Task: estimate the a collision-limit estimate on CCSD(T)//PBE0-D3(BJ) result for the gas-phase reaction InMe2I → InMe2 + I (remark: not checked against measurements).
Answer: log10 of an upper bound on the high-pressure rate constant in s⁻¹ (200 °C) -17.4, log10 of an upper bound on the high-pressure rate constant in s⁻¹ (300 °C) -11.4 and log10 of an upper bound on the high-pressure rate constant in s⁻¹ (400 °C) -7.2

Q: What does r2SCAN meta-GGA give for hexagonal Al5W intermetallic in P6322 (remark: not checked against measurements)?
A: The product ρλ of resistivity and mean free path (constant mean free path, along a) is 22.9 ×10⁻¹⁶ Ω m², the product ρλ of resistivity and mean free path (constant mean free path, along c) is 29.1 ×10⁻¹⁶ Ω m² and the product ρλ of resistivity and mean free path (constant mean free path, averaged over directions) is 24.6 ×10⁻¹⁶ Ω m².

Task: estimate the r2SCAN+rVV10 result for the reaction [C4H9S]* + ZrCl4 → Cl* + [C4H9S]ZrCl3 at a full inhibitor layer of butanethiol (bound by BuSH → C4H9S* + ½ H2; 5.6 per nm²) on clean TiN(100) (surface cell area 1.78 nm²) (remark: not checked against measurements; other bonds change too; the reference layer relaxed to a lower form).
Answer: reaction energy (from the separated reactants to the separated products) 1.80 eV

Q: What does harmonic transition-state theory on optB88-vdW//rev-vdW-DF2 give for CH2OH(a) → CH2(a) + OH(a) on the (110) face of CsCl-prototype RuSi terminated by both Ru and Si (remark: the same calculation in rev-vdW-DF2 missed its lab check on barriers)?
A: The log10 of the forward rate constant in s⁻¹ (200 °C) is 10.9, the log10 of the forward rate constant in s⁻¹ (300 °C) is 11.3, the log10 of the forward rate constant in s⁻¹ (400 °C) is 11.5 and the log10 of the backward rate constant in s⁻¹ (300 °C, per site at unit coverages) is 4.8.